Computed values

transition-state theory on HSE06-D3(BJ)//r2SCAN+rVV10 predicts that the reaction WF6 → WF5* + F* at a full inhibitor layer of acetic acid (bound by AcOH + OH* → C2H3O2* + H2O; 3.4 per nm²), less one molecule per cell, on OH-terminated amorphous SiO₂ (4.1 OH nm⁻²) (at a gas pressure of 10 Pa, in a 1.45 nm² simulation cell) (remark: not checked against measurements; one patch of a glass that a learned potential made; the product can fall back, so it assumes a further step that takes 1 s; the slab has a lower form; with estimated vibrations) has a log10 of the net rate per site in s⁻¹ at 250 °C, ignoring competing reactions of -12.6, a log10 of the net rate per site in s⁻¹ at 400 °C, ignoring competing reactions of -12.9 and a log10 of the net rate per site in s⁻¹ at 550 °C, ignoring competing reactions of -13.2.